DFT results

With DFT (r2SCAN), we obtain for the complex formed by the Si vacancy and a P atom occupying a Si lattice site in alpha-quartz silicon(IV) oxide (net magnetization 2 μB (q = +1), 1 μB (q = 0)) (remark: from an extrapolated curve; such values missed their lab check) a Franck–Condon relaxation energy in charge state +1 after a vertical transition from charge state 0 of 1.93 eV and a Franck–Condon relaxation energy in charge state 0 after a vertical transition from charge state +1 of 4.26 eV.
Calculations on the complex formed by a Ta atom occupying a Hf lattice site and a Sc atom occupying a Hf lattice site in hafnium zirconate in Pc, monoclinic (polar orthorhombic phase, Hf and Zr in alternate (001) planes, charge +1, spin 1/2, about C1 symmetry, nucleus: Zr with 7 O at 2.02 to 2.27 Å, 2.27 Å from the atom with the most spin) with DD-PBE0 on HSE06 geometries (remark: the isotropic part is numerically unsure by about 3 MHz; the isotropic part lacks core polarization) yield an isotropic hyperfine parameter a for zirconium-91 of 7.35 MHz.
With DFT (r2SCAN), we obtain for the O-substituted N dangling bond (two Si and one Ga back-bond) near the interface of Si3N4 grown on the polar faces of GaN (GaN(0001)/a-Si3N4, Ga face, interface 1, distance 1.4 Å into a-Si3N4) (remark: one site in one model; shallow levels aren't counted; the defect moves or rebonds away from this site; the carrier is trapped on other atoms nearby) a thermodynamically stable charge state for EF at the GaN valence band maximum of 1 e and a q(EF = E_CBM), GaN of 0.00 e.
With B2GP-PLYP-D3(BJ)//ωB97X-D3(BJ), we obtain for the gas-phase dissociative electron attachment e⁻ + TaCl3(OiPr)2 → TaCl2(OiPr)2⁻ + Cl (remark: not checked against measurements; spin-contaminated) an Eth (thermochemical, 0 K) of 3.15 eV.
With DFT (r2SCAN), we obtain for an O vacancy with added 2 H near the interface of amorphous Al2O3 on β-Ga2O3(-201) (0.7 Å into the amorphous Al2O3 from interface 2) (remark: one site in one model; not checked against measurements) a binding energy (positive if bound) relative to 2 separate atoms of interstitial H 4.3 Å into the β-Ga2O3 (Fermi level at the CBM of β-Ga2O3) of 1.65 eV.
With harmonic transition-state theory on r2SCAN+rVV10//rev-vdW-DF2, we obtain for the surface reaction SiCl* + H* → HCl* + Si* on the Rh(211) surface (remark: the same calculation in rev-vdW-DF2 missed its lab check on barriers; a lower path, on which other bonds change too, may exist; the path's real top is probably higher; probably too high; only an estimate, as no saddle converged; the slab's lower magnetic state isn't used; a reactant or product has no intact minimum) a log10 of the forward rate constant in s⁻¹ at 200 °C, per site at unit coverages of -20.4, a log10 of the forward rate constant in s⁻¹ at 300 °C, per site at unit coverages of -14.2 and a log10 of the forward rate constant in s⁻¹ at 400 °C, per site at unit coverages of -9.9.
With optB88-vdW//rev-vdW-DF2, we obtain for H on NiSi2(111), Si-terminated and precovered with 13.0 Si adatoms/nm² (1.15 nm² surface supercell) (remark: the same calculation in rev-vdW-DF2 missed its lab check on clean surfaces) an E_form (ref. H2(g)) of -0.35 eV and a ΔE_ads relative to the clean surface (positive = weaker adsorption) of -0.05 eV.
Calculations on the reaction Al(CH3)3Cl* + Cu* → Al(CH3)2Cl* + Cu(CH3)* on Al/Cu-terminated θ-CuAl2(101) with RPBE//rev-vdW-DF2 (remark: the barrier may be too low, as DFT didn't follow the whole path; a lower minimum lies just before the saddle) yield an activation barrier from reactants adsorbed at infinite separation of 0.35 eV.
Calculations on the band of the bend of OH bonded to Ga and In (the 2nd highest in wavenumber of 3 such; one mode per cell) at the reacting site before the step O-H* + O-SiH2(NEt2)* → (O)2SiH2* + HNEt2 (earlier: SiH2(NEt2)2 binds at O-H and loses NEt2 as HNEt2) on amorphous InGaZnO4 with 6.9 OH per nm² (1.2 nm² cell) with r2SCAN+rVV10 (remark: such values missed their lab check in r2SCAN+rVV10; one small patch, and a learned potential made the glass) yield a harmonic vibrational frequency of 1033 cm-1 and a harmonic frequency ω of the deuterated analog (D for H) of 767 cm-1.
Calculations on the reaction Al-O + H2O → Al-OH + H-O of one molecule with one Al-O bond in vitreous LaAlO3 (one 1.71 Å Al–O bond chosen for a low transition state, attacked Al bonded to 4 O, leaving O bonded to 1 Al and 2 La at 128° and 130° to the bond, in the product) with r2SCAN+rVV10 (remark: a learned potential made the glass; other bonds change too; the attacked bond doesn't fully break) yield a Bader effective charge of the Al being attacked of 2.50 e, a net atomic charge of the leaving O from Bader analysis of -1.48 e, a Bader charge of the molecule-derived O of -1.44 e and an atoms-in-molecules (AIM) net charge of the transferred hydrogen of 0.63 e.
Calculations on an O atom (bonded to 1 In and 2 Ga at 1.85 to 2.14 Å) in amorphous In-Ga oxide (In:Ga = 1:5) (defect-free, quenched sample 3) with DFT (r2SCAN) (remark: such values missed their lab check; a learned potential made the glass) yield a NQCC C_Q for ¹⁷O of 5.50 MHz and an asymmetry parameter η of the electric field gradient tensor of 0.30.
With DFT (r2SCAN), we obtain for an Os atom occupying a Zn lattice site in B4 zinc monoxide (net magnetization 1 μB (q = +3), 0 μB (q = +2)) a configuration coordinate displacement ΔQ for the +3/+2 transition of 2.26 amu^½ Å and a maximum ionic displacement between the +3 and +2 charge states of 0.13 Å.
Calculations on the Ti adatom on Si/Ti-terminated C54 TiSi2(100) (ideal cut, with a the shortest axis and c the longest) with RPBE + transition-state theory with r2SCAN vibrations (remark: the same calculation in r2SCAN missed its lab check on pure metals' adatoms; a lower path may exist; may depend on the cell's size; may not be converged with the cell's size; uses lower magnetic states in which it wasn't relaxed; this ideal face wouldn't be stable in equilibrium; the path runs obliquely to this direction) yield a log10 of the surface-defect hopping diffusivity in cm²/s at 300 °C, parallel to [0-11] of -18.0.
With r2SCAN + one-dimensional multiphonon theory with HSE06 coupling, we obtain for the complex formed by the Ga vacancy and an In atom occupying a Ga lattice site in hexagonal gallium mononitride (net magnetization 2 μB (q = -1), 1 μB (q = -2), metastable geometry for q = -2) (remark: from an extrapolated curve; other routes probably dominate; such values missed their lab check badly, and real capture can be far faster) a direct MPE hole capture cross section at 300 K (initial charge -2) of 2.3e-19 cm².
With rev-vdW-DF2, we obtain for the elementary step SiHI* → SiI* + H* on the Si-terminated (210) surface of HfSi (cell with b < c < a) a TS Si···H distance (bond cleavage) of 2.12 Å, a ν_imag of the transition state (magnitude, slab frozen) of 774 cm-1, a net Bader charge on the adsorbate in the activated complex of -0.73 e and a zero-point vibrational energy correction to the forward reaction barrier of -0.09 eV.
With r2SCAN+rVV10, we obtain for perovskite-phase BaZrO3 with Ce occupying 1 of the Zr sites in 8 formula units (space group R-3, zero stress) (remark: not checked against measurements) an effective coordination number (ECN) of zirconium of 6, a maximum zirconium offset with respect to its site in the ideal structure of 0.00 Å, an average length of the bonds to cerium of 2.205 Å, a min. Ce bond length of 2.205 Å, an effective coordination number (ECN) of cerium of 6 and a maximum cerium offset with respect to its site in the ideal structure of 0.00 Å.
Calculations on In in place of Al at the 180° domain wall on (21-30) in wurtzite AlN (an IDB* with a kink every 2½ cells, whose step moves those kinks, charge 0, one defect per 123 Å² of wall) with PBEsol on r2SCAN+rVV10 geometries (remark: not checked against measurements) yield a domain-wall step barrier through the defect, easier direction of 1.279 eV, an energy barrier for the domain wall to step through the defect in the harder direction of 1.287 eV, an overall energy barrier for the domain wall to pass the defect, easier direction of 1.565 eV, an overall DW propagation barrier across the defect site (harder direction) of 1.574 eV and a domain-wall motion barrier without the defect, for the same wall area of 1.397 eV.
Calculations on the reaction TiCpCl3* + H* → TiCpCl2* + HCl* on Si-terminated TiSi(210) (axes b < c < a) with rev-vdW-DF2 (remark: this method missed its lab check; only an estimate, as no saddle converged) yield an activation barrier from reactants adsorbed at infinite separation of 1.63 eV.
Calculations on N at an interstitial site in bixbyite diindium trioxide in Ia-3, cubic (charge state +3, free-carrier scattering neglected, defect concentration 1 × 10²⁰ cm⁻³) with PBEsol (partly with r2SCAN force constants) + T-matrix and Boltzmann transport (remark: the same calculation in r2SCAN missed its lab check on dopants that give free carriers; the defect's scattering is probably a little low; rough, as an atom is too loosely held to be harmonic) yield a mean phonon-defect scattering rate τ⁻¹ at a frequency of 0.5 THz of 0.21 ns⁻¹, a mean phonon-defect scattering rate τ⁻¹ at a frequency of 1 THz of 3.5 ns⁻¹, a mean phonon-defect scattering rate τ⁻¹ at a frequency of 1.5 THz of 22 ns⁻¹, a mean phonon-defect scattering rate τ⁻¹ at a frequency of 2 THz of 100 ns⁻¹, a mean phonon-defect scattering rate τ⁻¹ at a frequency of 3 THz of 110 ns⁻¹ and a mean phonon-defect scattering rate τ⁻¹ at a frequency of 4 THz of 100 ns⁻¹.
With PBEsol (partly with r2SCAN force constants) + T-matrix and Boltzmann transport, we obtain for substitutional I in elemental silicon-I (charge state +2, 1 unpaired electron, free-carrier scattering neglected, defect concentration 1 × 10²⁰ cm⁻³, T = 300 K, RTA) (remark: the same calculation in r2SCAN missed its lab check on dopants that give free carriers; leaves out scattering by the defect's spin or reorientation; from a small supercell, whose images affect the defect strongly) a ν at 50% cumulative κL of 1.3 THz and a phonon mean-free-path threshold below which 50% of heat conduction occurs of 620 nm.
Calculations on a C atom (in C6H18N3Zr; bonded to 3 H and N; one of 6 alike) of the adsorbed product of the step O-H* + Zr(NMe2)4 → O-Zr(NMe2)3* + HNMe2 on chlorinated α-Al2O3(0001), with 5.1 terminal Cl and 5.1 bridging OH per nm² (adsorbate coverage of 0.73 per nm²) with r2SCAN ΔSCF on r2SCAN+rVV10 geometries (remark: not checked against measurements; the product may have lower forms) yield a C 1s BE shift relative to the average over 8 C atoms with 3 H and one N neighbor in free Zr(NMe2)4 molecules of 1.53 eV, an initial-state part of the C 1s shift (relative to C bonded to 3 H and N in gaseous Zr(NMe2)4, a mean over 8 such atoms) of 2.35 eV and a C 1s CLS, final-state part, vs. C bonded to 3 H and N in Zr(NMe2)4(g), 8-atom average of such atoms of -0.82 eV.
Calculations on an In atom (bonded to 5 O at 2.11 to 2.26 Å) in amorphous indium gallium zinc oxide with an atomic ratio of In:Ga:Zn = 2:3:1 (quenched, defect-free, sample ID 6) with HSE06 on r2SCAN geometries (remark: such values missed their lab check, which had only other elements; a learned potential made the glass; the sign means little, as η is near 1) yield a QCC C_Q for In-115 of 166 MHz.
Calculations on gaseous Co(C2Me2)(CO)2 (name: (2-butyne)dicarbonylcobalt) with ωB97M-V//ωB97X-D3(BJ) (remark: not checked against measurements) yield an adiabatic IE of 6.51 eV.
Calculations on As on Ge's site next to Ga on Ge's site in rutile GeO2 in P42/mnm (in its lowest form at each charge) with hybrid DFT (HSE06) (remark: not checked against measurements) yield a lowest eigenvalue of the elastic dipole tensor in charge state 0 (positive for lattice expansion) of 2.1 eV, a P2 (q = 0), elastic dipole tensor eigenvalue with P1 ≤ P2 ≤ P3 (positive for expansion) of 2.3 eV and an elastic dipole tensor, max. principal value (q = 0, > 0 for expansion) of 2.7 eV.
Calculations on the reaction N2H4* → 2 NH2* on Mo(321) precovered with 1.2 PhEt per nm² (1.67 nm² cell, PhEt: ethylbenzene) with harmonic transition-state theory on RPBE//rev-vdW-DF2 (remark: any barrier to entering the layer is left out) yield a log10 γ (reaction probability per gas-phase collision with the surface, no blocking by the layer, 300 °C) of 0.0.
With r2SCAN+rVV10, we obtain for chlorotrimethylsilane on the bare IrO2(110) surface (coverage 0.83 × 10¹⁴ cm⁻², molecular state) (remark: this method missed its lab check; the thin slab distorts; at best metastable, as a reacted form is lower in r2SCAN+rVV10) an adsorbate binding energy Eb (more negative = stronger binding) of -2.16 eV.
With HSE06 on r2SCAN geometries, we obtain for a Ga atom (bonded to 5 O; to 4 O without the defect; 3.62 Å from the defect) at an O vacancy holding one H (charge +1; as H on metal; the missing O was bonded to 3 Ga; nearest metals Ga at 1.7 Å, Ga at 1.8 Å, Ga at 2.6 Å, Ga at 3.3 Å and Ga at 3.4 Å) in amorphous ternary oxide containing gallium and zinc in a mole ratio of 5 to 1 (remark: such values missed their lab check; a learned potential made the glass; includes a lasting rearrangement of the glass) a ⁷¹Ga quadrupole coupling C_Q (eQV_zz/h) of -21.7 MHz.
With DFT (r2SCAN), we obtain for an O atom (bonded to 3 Ga; 3.31 Å from the defect) at interstitial H (charge -1; as H on metal; nearest metals In at 1.8 Å, In at 1.9 Å, Ga at 2.6 Å, Ga at 3.0 Å and Ga at 3.1 Å) in amorphous ternary oxide containing indium and gallium in a mole ratio of 1 to 2 (remark: not checked against measurements; a learned potential made the glass; usually not the lowest form at this charge; includes a lasting rearrangement of the glass; without the cell's charged background, about 0.2 eV higher per unit of positive charge; with the core hole its sign may differ) an initial-state O 1s core-level binding energy shift relative to the O average in the defect-free film of -0.15 eV and a change in the atom's initial-state O 1s binding energy on introducing the defect of -0.21 eV.
Calculations on [Pb(C3H4N2)(H2O)3]²⁺ + C3H4N2 ⇌ [Pb(C3H4N2)2(H2O)2]²⁺ + H2O in water (ligand, in any protonation state: imidazole) with r2SCAN-D4/SMD//B3LYP-D4 with 12 explicit outer waters (remark: the same calculation in ωB97M-V/SMD missed its lab check; the method's mean absolute error on like measurements is 2.9 log units) yield a log10 of the stability constant at 25 °C of -0.1.
With r2SCAN+rVV10, we obtain for the reaction SiH2Cl2 → SiH2Cl* + Cl* (dissociative adsorption) on Nb(110) surface, no adsorbates or surface termination groups (surface cell area 1.23 nm²) (remark: this method missed its lab check on barriers; no saddle was found) an energy barrier measured from the start of the path of 0.00 eV.
With DFT (r2SCAN), we obtain for the complex formed by the O vacancy and a C atom occupying an O lattice site in ferroelectric orthorhombic hafnium(IV) oxide (charge state +2, 3-fold coordinated O site, C1 symmetry) a C-O bond distance at the defect site of 1.514 Å and a total spin magnetic moment of 0 Bohr magnetons.
Calculations on a Ga atom (bonded to 4 O; 3.89 Å from the defect) at interstitial H (charge -1; as H on metal; nearest metals Ga at 1.6 Å, Zn at 2.1 Å, Ga at 2.3 Å, Ga at 2.9 Å and Ga at 3.1 Å) in amorphous ternary oxide containing gallium and zinc in a mole ratio of 2 to 1 with DFT (r2SCAN) (remark: such values missed their lab check; a learned potential made the glass; usually not the lowest form at this charge; includes a lasting rearrangement of the glass) yield a ⁷¹Ga quadrupole coupling C_Q (eQV_zz/h) of 9.4 MHz and an asymmetry parameter η of the electric field gradient tensor of 0.88.